{"formula": "gaseous RhCl2", "xc": "ωB97M-V//PBE0-D3(BJ)", "spin multiplicity of the ground state": 4}
{"formula": "gaseous TaCl3I⁺", "case": "cation of: trichloroiodotantalum", "xc": "ωB97M-V//ωB97X-D3(BJ)", "ground-state multiplicity": 1}
{"formula": "gaseous AsF2", "xc": "ωB97M-V//PBE0-D3(BJ)", "spin multiplicity of the ground state": 2}
{"formula": "gaseous Mo(O2CH)⁻", "case": "anion of: (formato)molybdenum", "xc": "ωB97M-V//ωB97X-D3(BJ)", "remark": "a ground state's spin is unsure", "ground-state multiplicity": 7}
{"formula": "gaseous Mo(CO)2(PH3)⁺", "case": "cation of: dicarbonyl(phosphine)molybdenum", "xc": "ωB97M-V//ωB97X-D3(BJ)", "remark": "a ground state's spin is unsure", "ground-state multiplicity": 2}
{"formula": "gaseous CoCl2(py)", "case": "py: pyridine", "xc": "ωB97M-V//PBE0-D3(BJ)", "spin multiplicity of the ground state": 4}
{"formula": "gaseous Mo(MeCp)(CO)(NO)⁺", "case": "cation of: carbonyl(methylcyclopentadienyl)(nitrosyl)molybdenum", "xc": "ωB97M-V//ωB97X-D3(BJ)", "ground-state multiplicity": 2}
{"formula": "gaseous Bi(NMe2)2⁺", "case": "cation of: bis(dimethylamido)bismuth", "xc": "ωB97M-V//ωB97X-D3(BJ)", "ground-state multiplicity": 1}
{"formula": "gaseous Mo(OSi(NH2)3)Cl4", "xc": "ωB97M-V//ωB97X-D3(BJ)", "ground-state multiplicity": 2}
{"formula": "gaseous Ni(iPr-amd)⁺", "case": "cation of: (N,N'-diisopropylacetamidinato)nickel", "xc": "ωB97M-V//ωB97X-D3(BJ)", "ground-state multiplicity": 3}
{"formula": "gaseous AlCl(OtBu)⁻", "case": "anion of: (tert-butoxo)chloroaluminium", "xc": "ωB97M-V//ωB97X-D3(BJ)", "ground-state multiplicity": 1}
{"formula": "gaseous Cu(NMe2)", "xc": "ωB97M-V//PBE0-D3(BJ)", "spin multiplicity of the ground state": 1}